Calculations on the neutral V_{La} defect in La₆O₁₂Ta (space group #148) (38-atom supercell) with PBEsol yield a density of states within about 0.4 eV of the Fermi energy of 0.951 states/eV per atom.
Calculations on tungsten digermanide(001) (space group #62) (film 12.8 angstroms in thickness) with PBEsol yield a workfunction of 4.15 eV.
Calculations on the Zr_{Hf} defect (15-fold site) in As₄Hf₂Pd₄Ti (space group #1) (sublattice concentration 1/6) with optB86b-vdW (remark: doubtful: it includes the strain energy of another functional's geometry) yield an energy of substitution of -0.29 eV.
With rVV10, we obtain for a two-dimensional (2D) nanosheet of MoSe₈TiZr₂ (space group #12) (1 ML) a calculated band gap Eg of 0.00 eV.